HfNbRe2 (space group Fm-3m, No. 225)
functional: r²SCAN+rVV10
magnetic moment: 0.00 μB per atom

Ba2Zn2TiN4 (space group P42/mcm, No. 132)
functional: r²SCAN+rVV10
magnetic moment: 0.00 μB per atom

K2CuAsS4 (space group Fddd)
functional: r²SCAN
magnetic moment: 0.00 μB per atom

BaSrPH (space group C2/m)
functional: r²SCAN+rVV10
magnetic moment: 0.00 μB per atom

hexagonal Na3P (space group P63/mmc)
functional: r²SCANh
magnetic moment: 0.00 μB per atom

VO(AsO4) (space group C2, No. 5)
functional: r²SCAN+U
magnetic moment: 0.00 μB per atom

tetragonal ZrO2
functional: r²SCAN
magnetic moment: 0.00 μB per atom

CuCo4InSe8 (space group F-43m, No. 216)
functional: r²SCAN
magnetic moment: 0.00 μB per atom

coloradoite (HgTe)
functional: r²SCAN
magnetic moment: 0.00 μB per atom

Li2MgGeTe4 (space group I-4, No. 82)
functional: r²SCAN
magnetic moment: 0.00 μB per atom

InAl7N8 (space group Cm, No. 8)
functional: r²SCANh
magnetic moment: 0.00 μB per atom

Sr3PbS4 (space group I4/mmm, No. 139)
functional: r²SCAN+rVV10
magnetic moment: 0.00 μB per atom

BaBiO3 (space group Pm-3m, No. 221)
functional: r²SCAN
magnetic moment: 0.00 μB per atom

Sc6AsSe5 (space group C2/m, No. 12)
functional: r²SCAN
magnetic moment: 0.00 μB per atom

Mg2Cu3Zn (space group P4332, No. 212)
functional: r²SCAN
magnetic moment: 0.00 μB per atom

Ti4VC5 (space group I4/m, No. 87)
functional: r²SCAN
magnetic moment: 0.00 μB per atom

Mn3FeGe2 (space group Ibam, No. 72)
functional: r²SCAN
magnetic moment: 0.00 μB per atom

W4P3Te2 (space group R3m, No. 160)
functional: r²SCAN+D4
magnetic moment: 0.00 μB per atom

TcRu2RhB4 (space group P-6m2)
functional: GGA-PBEsol
magnetic moment: 0.00 μB per atom

MgPd (space group P4/mmm)
functional: r²SCAN
magnetic moment: 0.00 μB per atom

NiTi2O5 (space group C2/c, No. 15)
functional: r²SCAN+U
magnetic moment: 0.00 μB per atom

Li3Bi3Te2O12 (space group Ia-3d, No. 230)
functional: r²SCAN
magnetic moment: 0.00 μB per atom

RbKLiFeF6 (space group F-43m, No. 216)
functional: r²SCAN
magnetic moment: 0.00 μB per atom

SrPbIn4I8 (space group I-4, No. 82)
functional: r²SCAN+rVV10
magnetic moment: 0.00 μB per atom

InAlTe2 (space group I-42d)
functional: r²SCAN+rVV10
magnetic moment: 0.00 μB per atom

RuBi2Sb2I2 (space group Cm, No. 8)
functional: optB86b-vdW
magnetic moment: 0.00 μB per atom

WN2H2 (space group P-3m1)
functional: rev-vdW-DF2
magnetic moment: 0.00 μB per atom

Zr(SeO3)2 (space group R-3, No. 148)
functional: r²SCAN+rVV10
magnetic moment: 0.00 μB per atom

BaB2C16 (space group C2/m)
functional: r²SCAN
magnetic moment: 0.00 μB per atom

Ba4PtP2 (space group I-42d, No. 122)
functional: r²SCAN+rVV10
magnetic moment: 0.00 μB per atom

Li3Ag2F4 (space group R-3m, No. 166)
functional: r²SCAN
magnetic moment: 0.00 μB per atom

FeGa (space group P4/mmm, No. 123)
functional: r²SCAN
magnetic moment: 0.00 μB per atom